Simulation summary

formula, space group, system, method, remark, result
polar Pca2₁ phase of HfO₂ with 3.12 cat.% Y and F on 1.56% of anion sites, -, "stress-free, one quasi-random Hf31YO63F cell, uniform polarization reversal through the tetragonal structure", HSE06 on r²SCAN+rVV10 geometries, not checked against measurements, polarization reversal barrier 77.9 meV per formula unit
amorphous In-Ga-Zn oxide (In:Ga:Zn = 1:1:2), -, "O atom (bonded to 2 In and 2 Zn; 2.92 Å from the defect) at interstitial H (charge -1; as a hydroxyl; nearest metals Zn at 2.5 Å, Zn at 2.5 Å, Zn at 2.6 Å, Ga at 2.7 Å and In at 2.8 Å)", DFT-r2SCAN, "not checked against measurements; a learned potential made the glass; metals trap two of the electrons, and in HSE06 such forms are almost never as stable as charge +1; includes a lasting rearrangement of the glass; without the cell's charged background, about 0.2 eV higher per unit of positive charge; with the core hole its sign may differ", initial-state contribution to the O 1s binding energy shift from the average over O atoms in the defect-free film -0.11 eV; change in the atom's initial-state O 1s binding energy on introducing the defect -0.31 eV
gas-phase reaction AlMeCl2 + HF → AlMeFCl + HCl, -, -, ωB97M(2)//PBE0-D3(BJ), not checked against measurements; the saddle lies below the separated products; the reactants first form a complex; the barrier from the reactants' complex may be much higher, "ΔH^‡ at 298 K for one step, referenced to isolated reactants -33.9 kJ/mol"
"InGaZnO₄ (amorphous, low density, 5.53 g/cm³)", -, "O atom (bonded to 2 In and 2 Zn; 2.72 Å from the defect) at interstitial H (charge -1; as H on metal; nearest metals Zn at 1.6 Å, Zn at 1.7 Å, Zn at 2.9 Å, Zn at 3.1 Å and In at 3.3 Å)", HSE06 on r²SCAN geometries, such values missed their lab check; a learned potential made the glass; usually not the lowest form at this charge, NQCC C_Q for ¹⁷O -2.62 MHz
peroxo species hosting self-trapped holes (charge state +2) in amorphous In-Ga-Zn-O (cation composition 1:3:2), -, "on atoms within a few Å of an O site at the top of the valence band, originally bonded to Zn at 1.89 Å, Zn at 1.98 Å, In at 2.04 Å", DFT-r2SCAN, "a learned potential made the glass; not checked against measurements, and a related check on crystals missed; one site in one model; the holes would rather be in the valence band", transition level ε(2+/0) measured down from the CBM 1.64 eV; transition level ε(2+/0) measured from the VBM -0.05 eV
Al vacancy on Al/Ti-terminated Cmmm Al2Ti(010), -, "ideal cut, lowest-energy termination, with the a axis shorter than b", DFT-PBEsol, the same calculation in r2SCAN missed its lab check on pure metals' adatoms, "hopping barrier along [100] 2.43 eV; activation energy Q for [100] diffusion, formation plus migration, at exact stoichiometry and 300 °C 4.05 eV; E_m⊥, migration barrier perpendicular to the [100] direction 2.46 eV; E_a of diffusion ⊥ [100], formation energy included, stoichiometric crystal at 300 °C 4.08 eV"
cubic In₂O₃, -, "lithium replacing indium, charge -1, spin 1/2, on the In site with 6 O at a mean 2.19 Å, about C1 symmetry, nucleus: O with 4 In at 2.16 to 2.28 Å, 2.64 Å from the atom with the most spin", r²SCAN on HSE06 geometries, this charge is never the stable one, C_Q(¹⁷O) -1.22 MHz; Voronoi atomic spin population ρ 0.111 electrons
elementary step SiICH₃* + * → CH₃* + SiI* on Si-terminated NbSi₂(101̄2), -, -, harmonic transition-state theory on rev-vdW-DF2, this method missed its lab check on barriers; a pose with a barely broken bond is lower; the surface itself rearranges, "log10 of the reverse rate constant in s⁻¹ at 300 °C, per site at unit coverages -1.2"
O vacancy in the near-interface region of crystalline monoclinic HfO₂(001) on amorphous SiO₂, -, "1.7 Å into the monoclinic HfO2 from interface 2, at a site bonded to 3 Hf", DFT-HSE06, one site in one model; this method missed its lab check, "177Hf isotropic hyperfine interaction at the main spin-bearing atom, charge state +1 151.5 MHz"
"AlN(101̄0) passivated with NH₂ on Al and H on N, one on each top-layer atom", -, "reaction N-AlMeCl* + NH3 → N-AlCl(NH2)* + CH4 (co-reactant's ligand exchange; following N-H* + AlMe2Cl → N-AlMeCl* + CH4; the grafted Al is bonded to one N and one NH2 of the surface), 0.93 nm² cell", rev-vdW-DF2//r²SCAN+rVV10, r2SCAN+rVV10 missed its lab check on barriers, "activation barrier from the adsorbed state 1.53 eV; E_TS relative to separated reactants 1.16 eV; reverse barrier from the adsorbed products 2.37 eV; E_a,overall incl. desorption (largest energy increase from any state to a later one) 1.53 eV"
Ru₄Al₃B₂, "P4/mmm, #123", r2SCAN structure, HSE06 + Boltzmann transport with a constant mean free path, the same calculation in r2SCAN missed its lab check; the mean Hall coefficient's sign depends on the scattering that is assumed; so anisotropic that a polycrystal's value can lie far from the mean, ordinary Hall coefficient R_0 at 295 K in a weak field parallel to a (negative for electron-like carriers) 5.01 ×10⁻¹⁰ m³/C; weak-field ordinary Hall constant at 295 K for a c-axis field (positive if hole-like) 1.51 ×10⁻¹⁰ m³/C; direction-averaged ordinary low-field Hall coefficient R_H at 295 K (negative for electrons) 3.84 ×10⁻¹⁰ m³/C
amorphous SiO2 with 4.1 OH per nm², -, "C atom (in C4H10AlO; bonded to 3 H and Al) of reacted AlMe2(OiPr) (split into C4H10AlO (on O) and CH3 (on Si)), coverage 0.69 per nm²", PBEsol ΔSCF on r²SCAN+rVV10 geometries, "not checked against measurements; one small patch, and a learned potential made the glass; the surface is metastable, as it has a lower form; other products may be lower", shift in C 1s binding energy from that of C bonded to 3 H and Al in dimethylaluminum isopropoxide (DMAI) vapor -0.03 eV